Computed values

OFR2 predicts that In3GaPSb3 in Cm (remark: doubtful: it includes the strain energy of another functional's geometry) has a heat of formation of -0.2 eV per atom.
optB86b-vdW predicts that ScZr4In in Cmmm (remark: doubtful: it includes the strain energy of another functional's geometry) has a heat of formation of -0.2 eV per atom.
DFT-r2SCAN gives Sc2Rh3Ga in P-3m1 a heat of formation of -1.0 eV per atom.
When Sr2SiO4 (P21/c) is measured, the formation enthalpy is -2329 kJ/mol (monoclinic). DFT-HSE06 predicts that monoclinic Sr2SiO4 (remark: doubtful: it includes the strain energy of another functional's geometry) has a heat of formation of -3.2 eV per atom.
DFT-HSE06 predicts that Sc2Te3 in Immm has a heat of formation of -1.4 eV per atom.
DFT-r2SCAN gives HNiOCl in R3m a heat of formation of -1.1 eV per atom.
SOGGA predicts that ScHf2N3 in P-3m1 (remark: doubtful: it includes the strain energy of another functional's geometry) has a heat of formation of -2.1 eV per atom.
DFT-r2SCAN predicts that La2Co2O5 in C2/c has a heat of formation of -2.5 eV per atom.
PET-OMat-S (machine-learned potential) predicts that Ag4TeSe3S2 in Cm has a heat of formation of 0.0 eV per atom.
AM05 gives Rb2KNb3O9 in P3m1 a heat of formation of -2.6 eV per atom.
r2SCAN+SOC predicts that MgCd2Zn3Se6 in Cm has a heat of formation of -0.9 eV per atom.
DFT-PBEsol gives Hf5Zr3N8O4 in Imm2 (remark: doubtful: it relaxed to a cell whose proportions differ from the given one's by over 8%) a heat of formation of -2.2 eV per atom.